Simulation summary

crystal & system & theory & remark & log10 of the uptake rate on nitrided Si over that on SiO2 (150 °C) & log10 of the uptake rate on nitrided Si over that on SiO2 (250 °C) & log10 of the uptake rate on nitrided Si over that on SiO2 (350 °C) \\
\hline
Si(100)-(2×1), with one NH2 and one H on each dimer, and every NH2 on the same side of the row versus amorphous SiO2 with 4.1 OH per nm² & initial uptake of HfCl4 with no inhibitor, precursor pressure of 10 Pa & transition-state theory on ωB97M-V//r2SCAN+rVV10 (no better than guessing on published processes) & r2SCAN+rVV10 missed its lab check on sticking probabilities; first steps on ideal surfaces, not a film's selectivity; one patch of a glass that a learned potential made; the slab has a lower form; this approach missed its lab check on selectivity; uptake on nitrided Si is rough & 0.0 & 0.0 & -0.5 \\